Calculated properties

Q: What does r²SCAN-L give for SrPtAuIn (R3m, no. 160)?
A: The calculated band gap is 0.00 eV.

Task: estimate the PET-OMAD-S (machine-learned potential) result for Mg3ZnO4 (P-43m, no. 215).
Answer: volume 11.9 Å³ per atom

Q: What does HSE06 hybrid DFT give for Ca2Ni3Sn (R-3m, no. 166)?
A: The calculated band gap is 0.00 eV.

Q: What does mBJ give for TiSi4C5 (I-4, no. 82)?
A: The electron effective mass is 1.21 electron masses.

Q: What does DFT (PBEsol) give for TaW2N3 (R32) (remark: without LO-TO splitting)?
A: The highest zone-center phonon is 560 cm⁻¹.

Q: What does r2SCAN meta-GGA give for Pb2TeCl2 (P-3m1)?
A: The density is 6.427 g/cm³, the mean distance to the nearest neighbour is 3.016 Å, the lattice constant a is 4.659 Å, the lattice constant c is 8.425 Å and the mean distance from the Pb site to its 7 nearest neighbours is 3.163 Å.

Task: estimate the rSCAN result for BaBe2PAs (I4mm, no. 107) (remark: doubtful: it includes the strain energy of another functional's geometry).
Answer: formation energy -0.81 eV per atom

Q: What does DFT (PBEsol) give for PdNi2Ga (P4/mmm, no. 123) (-0.8% biaxial strain in the (110) plane)?
A: The density of states within about 0.2 eV of the Fermi level is 0.910 states/eV per atom, the mean Fermi velocity is 2.579 10⁵ m/s, the spin polarisation near the Fermi level is -39.39 %, the largest spin moment on one atom is 0.333 μB, the energy relative to the unstrained cell is 1.725 meV/atom and the mean in-plane stress, positive in tension is -2.755 GPa.

Q: What does DFT (PBEsol) give for Hf2MgN (Cmcm, no. 63)?
A: The volume is 16.5 Å³ per atom.

Task: estimate the DFT (PBEsol) result for NbRuRhPt (Pmmm, no. 47).
Answer: volume 14.5 Å³ per atom

Q: What does HSE06 hybrid DFT give for Nb2CrMn (Fm-3m, no. 225) (+1% uniaxial strain along [001])?
A: The calculated band gap is 0.00 eV.

Task: estimate the evGW0@r²SCAN result for In4Ga2P3As3 (P3m1, no. 156) (at 3 GPa).
Answer: calculated band gap 1.07 eV

Q: What does r²SCAN+SOC give for CoPtSi (F-43m, no. 216)?
A: The density of states within about 0.2 eV of the Fermi level is 0.448 states/eV per atom.

Task: estimate the HSE06 hybrid DFT result for Ge2Sn4Se5Te (P3m1, no. 156) (-1.5% biaxial strain in the (11-20) plane).
Answer: calculated smallest direct gap 0.405 eV

Q: What does HSE06 hybrid DFT give for BeCd3Te2Se2 (Cmm2, no. 35)?
A: The volume is 28.5 Å³ per atom.

Q: What does r2SCAN meta-GGA give for Li2HgBr2I2 (P1) (remark: doubtful)?
A: The hole mass (harmonic mean over directions) is 0.998 m_e.

Q: What does DFT (PBEsol) give for Pb3Sn2SeTe4 (R-3m)?
A: The volume is 31.4 Å³ per atom.

Q: What does mBJ give for Ge4SSe2Te (Cmmm) (remark: doubtful: the gap is so narrow that the bands may be crossed or inverted)?
A: The calculated smallest direct gap is 0.086 eV.

Q: What does HSE06 hybrid DFT give for ScPt2Zn3 (P6/mmm) (+1% biaxial strain in the (0001) plane, other dimensions held)?
A: The lowest optical phonon at the zone centre (negative if imaginary) is 47.15 cm⁻¹.

Q: What does vdW-DF3-opt1 give for RbK4AgSb2 (R-3m, no. 166)?
A: The electron effective mass is 0.18 electron masses.

Q: What does PBEsol+SOC give for CuCrSe2 (R3m, no. 160) (at 15 GPa)?
A: The magnetic moment is 0.73 μB per atom.

Task: estimate the r2SCAN meta-GGA result for Ti4Pt4Pb3Si (Pmm2, no. 25).
Answer: formation energy -0.73 eV per atom

Task: estimate the HSE06 hybrid DFT result for ScZrN2 (C2/m, no. 12).
Answer: volume 11.6 Å³ per atom

Task: estimate the WC result for MgSc3N (Pm-3m) (remark: doubtful: it includes the strain energy of another functional's geometry).
Answer: formation energy -0.98 eV per atom